Computed values

DFT (PBEsol) predicts that tetragonal LaS2 in #129 (lattice fixed to that of ErS2) has an electronic density of states near the Fermi level (within about 0.2 eV) of 0.166 states/eV per atom.
TPSS gives rutile CrO2 in P42/mnm an electronic density of states near the Fermi level (within about 0.2 eV) of 0.189 states/eV per atom, a near-E_F spin polarization of 100 % and a highest spin moment of any atom of 1.821 Bohr magnetons.
r2SCAN meta-GGA predicts that orthorhombic Sn2Zr3CGe4 in #44 has an electronic density of states near the Fermi level (within about 0.2 eV) of 0.168 states/eV per atom.
DFT-LDA predicts that orthorhombic K2TaBiO6 in #38 (remark: doubtful) has an electronic density of states near the Fermi level (within about 0.2 eV) of 0.191 states/eV per atom.
r2SCAN meta-GGA gives cubic RhO2 in #225 an electronic density of states near the Fermi level (within about 0.2 eV) of 0.449 states/eV per atom and a ⟨v_F⟩ of 4.645 10⁵ m/s.
WC predicts that cubic LiMgAuSn in #216 has an electronic density of states near the Fermi level (within about 0.2 eV) of 0.184 states/eV per atom and a ⟨v_F⟩ of 7.909 10⁵ m/s.
DFT (PBE) gives monoclinic CoPt2NiSi4 in #6 an electronic density of states near the Fermi level (within about 0.2 eV) of 0.271 states/eV per atom.
WC gives Heusler MnCo2Ga an electronic density of states near the Fermi level (within about 0.2 eV) of 0.547 states/eV per atom, a ⟨v_F⟩ of 1.944 10⁵ m/s, a near-E_F spin polarization of 76.41 % and a highest spin moment of any atom of 2.604 Bohr magnetons. In the lab, it shows an ordered moment of 3 μB (L21, for Mn).
LDA (VWN) gives hcp Cu in #194 (external pressure of 4.5 GPa) an electronic density of states near the Fermi level (within about 0.2 eV) of 0.321 states/eV per atom and a ⟨v_F⟩ of 9.645 10⁵ m/s.
r²SCAN+rVV10 predicts that hexagonal HfOTe in #187 (lattice fixed to that of PtOTe) (remark: doubtful: a control may not isolate what it is meant to, or may not be quite as described) has an electronic density of states near the Fermi level (within about 0.2 eV) of 0.032 states/eV per atom.
LDA (VWN)+SOC gives TiSe2 in P-3m1 (on the lattice of HfSe2) (remark: doubtful) an electronic density of states near the Fermi level (within about 0.2 eV) of 0.305 states/eV per atom.
r2SCAN meta-GGA gives monoclinic LaTi2SbO6 in #8 an electronic density of states near the Fermi level (within about 0.2 eV) of 0.109 states/eV per atom.
DFT (PBEsol) predicts that tetragonal Pb3Si in #115 has an electronic density of states near the Fermi level (within about 0.2 eV) of 0.270 states/eV per atom and a ⟨v_F⟩ of 6.250 10⁵ m/s.
DFT-LDA predicts that β-MnO2 in P42/mnm (remark: not the ground state; doubtful) has an electronic density of states near the Fermi level (within about 0.2 eV) of 0.873 states/eV per atom, a near-E_F spin polarization of -9.59 % and an energy difference ΔE with respect to the Fd-3m phase of -105.4 meV per atom.
DFT (PBEsol) gives tetragonal Mn2Co3Ni3 in #115 (uniaxial strain ε = +1% along [001]) an electronic density of states near the Fermi level (within about 0.2 eV) of 1.462 states/eV per atom, a near-E_F spin polarization of 17.83 % and a highest spin moment of any atom of 2.729 Bohr magnetons.
DFT (PBEsol) predicts that Ni6BSi2 in P-62m has an electronic density of states near the Fermi level (within about 0.2 eV) of 0.437 states/eV per atom.
r2SCAN meta-GGA predicts that tetragonal Cs2LiAsBr6 in #123 has an electronic density of states near the Fermi level (within about 0.2 eV) of 0.183 states/eV per atom.
LAK predicts that tetragonal Sr2ZrNbO6 in #123 has an electronic density of states near the Fermi level (within about 0.2 eV) of 0.243 states/eV per atom.
DFT (PBE) gives eta2-AlCu an electronic density of states near the Fermi level (within about 0.2 eV) of 0.217 states/eV per atom and an energy difference ΔE with respect to the P-1 phase of -0.89 meV per atom.
DFT (PBE) predicts that orthorhombic CrWB2 in #38 (+2.4% biaxial strain parallel to (100), zero out-of-plane strain) has an electronic density of states near the Fermi level (within about 0.2 eV) of 0.625 states/eV per atom and a ⟨v_F⟩ of 3.919 10⁵ m/s.
DFT (PBEsol) gives a 2D slab of ZrTe2 (under an in-plane biaxial strain of +1.5%) an electronic density of states near the Fermi level (within about 0.2 eV) of 0.283 states/eV per atom and an average in-plane stress (tensile positive) of 0.664 N/m.
AM05 gives BaSrRu2O6 in Imm2 an electronic density of states near the Fermi level (within about 0.2 eV) of 0.568 states/eV per atom, a near-E_F spin polarization of -6.14 % and a highest spin moment of any atom of 1.063 Bohr magnetons.
r²SCAN+rVV10 predicts that orthorhombic CoAgAlSb in #31 has an electronic density of states near the Fermi level (within about 0.2 eV) of 0.522 states/eV per atom.
r2SCAN meta-GGA predicts that tetragonal YPt2CdP in #129 has an electronic density of states near the Fermi level (within about 0.2 eV) of 0.416 states/eV per atom.